Computed values

formula; symmetry; system; observed; functional; remark; result
tantalum vanadium selenide (TaVSe5); Pm; -; -; DFT-PBEsol; -; average distance from the Se site to its first coordination shell 2.526 angstrom
WMo2; P-3m1; -1% biaxial strain in the (0001) plane; -; DFT-PBEsol; doubtful; strain energy 4.400 meV/atom
zinc blende SiGe; -; -; -; GFN1-xTB (tight binding); -; average volume per atom 23.1 Å³/atom
Pt2Si3; P63/mmc; +0.8% biaxial strain in the (0001) plane; -; DFT-PBE; -; "DOS within ~0.2 eV of E_F 0.312 states/eV per atom; strain energy 2.021 meV/atom; average in-plane normal stress (+ tensile, − compressive) 2.462 GPa"
ZnGeO3; C2/c; [001] axis strained uniaxially by +3.6%; -; DFT-HSE06; -; computed band gap 3.98 eV
cadmium zinc telluride (CdZnTe2); R3m; -2.4% isotropic strain within the (0001) plane; -; PET-OMat-S (machine-learned potential); -; "strain energy 9.240 meV/atom; average in-plane normal stress (+ tensile, − compressive) -1.923 GPa"
KIr4O8; I4/m; -2% biaxial strain in the (001) plane; -; DFT-PBE; -; computed band gap 0.00 eV
4H-ZnS; -; applied [11-20]–[1-100] shear of +3%; unstrained ZnS (phase not stated): electronic permittivity = 5.14 (298 K); DFT-PBEsol; -; "lowest optical phonon frequency at Γ (imaginary shown as negative) 54.48 cm^-1; orientationally averaged electronic relative permittivity ε_r,∞ 6.068"
In10GaSn; C2; +2.4% biaxial strain in the (001) plane; -; DFT-PBE; -; average volume per atom 27.2 Å³/atom
CrMoN2; P3m1; -1% uniaxial strain along [1-100]; -; DFT-PBE; -; ⟨ε_⊥⟩ 0.238 %
Mg4SiGe; P4/mmm; uniaxial ε_[100] = +3%, ε_⊥ = 0; -; r2SCAN+D3(BJ); -; "strain energy 7.202 meV/atom; uniaxial stress (tension positive) 3.574 GPa"
indium gallium telluride (In2GaTe3); P-3m1; -; -; PET-OMAD-S (machine-learned potential); -; "c44 20.88 GPa; Poisson's ratio (Voigt–Reuss–Hill average) 0.324; longitudinal sound velocity v_l (polycrystalline) 3.232 km s⁻¹; speed of sound (shear waves, polycrystal) 1.650 km s⁻¹; θ_D^el 182.4 K"
hexagonal NbB2; -; -2.4% isotropic strain within the (0001) plane; -; PET-OMAD-S (machine-learned potential); -; lowest optical phonon frequency at Γ (imaginary shown as negative) 402.0 cm^-1
K2SnO2; Immm; on the lattice of K2ZnO2; -; DFT-PBEsol; -; "mean nearest-neighbour (NN) spacing 2.312 angstrom; average distance from the Sn site to its 4 nearest neighbors 2.138 angstrom"
tungsten ruthenium silicide (WRuSi); P-62m; -; -; WC; doubtful: it includes the strain energy of another functional's geometry; formation energy from the elements -0.25 eV per atom
GaAlNSb; P-6m2; -; -; DFT-PBE; -; "DOS within ~0.2 eV of E_F 0.507 states/eV per atom; average band velocity magnitude at E_F 3.722 10⁵ m/s"
tantalum niobium oxide (TaNbO5); Pmm2; applied [010]–[100] shear of +3.6%; -; DFT-PBEsol; -; computed band gap 1.95 eV
tin tungsten molybdenum sulfide (SnW2MoS8); P3m1; -; -; rev-vdW-DF2; -; computed band gap 0.00 eV
cesium lithium tantalum oxide (CsLiTa2O6); Amm2; -; -; HSE06@PBE; -; computed minimum direct band gap 4.973 eV
CuInC2O6; R-3; +2.25% isotropic strain within the (0001) plane; -; DFT-PBE; -; computed minimum direct band gap 0.222 eV
Ca3NP; Pm-3m; -; -; DFT-PBEsol; -; computed minimum direct band gap 0.694 eV
Sn3GeO8; C2/m; +1.5% isotropic strain within the (010) plane; -; DFT (LDA); -; orientationally averaged effective hole mass (harmonic average) 1.609 m_e
Ni11Ge2Te4; P4mm; +1% isotropic strain within the (001) plane; -; rVV10; -; average volume per atom 16.1 Å³/atom
FeTaO2Se2; P2/m; -; -; LAK; -; "DOS within ~0.4 eV of E_F 0.384 states/eV per atom; max. atomic spin moment m_s 3.530 μB"
In4TeSeS2; P3m1; +2% isotropic strain within the (0001) plane; -; PBE+D3(BJ); -; strain along the (0001) plane normal -1.689 %
tin silicide (SnSi2); I4/mmm; -; -; r2SCAN+D3(BJ); -; "DOS within ~0.2 eV of E_F 0.438 states/eV per atom; average band velocity magnitude at E_F 13.01 10⁵ m/s; relative total energy (I41/amd phase taken as zero) 175.2 meV/atom"
AuGaBi2; P4/mmm; -; -; TPSS; doubtful; "DOS within ~0.2 eV of E_F 0.448 states/eV per atom; average band velocity magnitude at E_F 9.846 10⁵ m/s"
cobalt nickel silicide (CoNi3Si8); Pm-3m; -0.75% isotropic strain within the (001) plane; -; DFT-PBEsol; -; average volume per atom 12.7 Å³/atom
AlAs; F-43m; on the lattice of AlP; unstrained AlAs (F-43m): band gap = 2.17 eV (300 K, indirect); GW (G0W0 from LDA); -; computed band gap 1.85 eV
lanthanum hafnium nitride (LaHfN2); P4/mmm; -; -; SCAN; -; "DOS within ~0.2 eV of E_F 0.238 states/eV per atom; average band velocity magnitude at E_F 8.213 10⁵ m/s"
Co-Pt-Cu compound CoPtCu; P3m1; -; -; DFT-PBEsol; -; "lattice parameter a 2.639 angstrom; cell length c 6.292 angstrom; crystal density 13.90 g/cm3; mean nearest-neighbour (NN) spacing 2.531 angstrom; shortest Pt–neighbor distance in the first coordination shell 2.609 angstrom; distance from Pt to its farthest first-shell neighbor 2.677 angstrom"
NiAs-type AlP; P63/mmc; -0.5% isotropic strain within the (0001) plane; -; DFT-PBE; -; average volume per atom 16.2 Å³/atom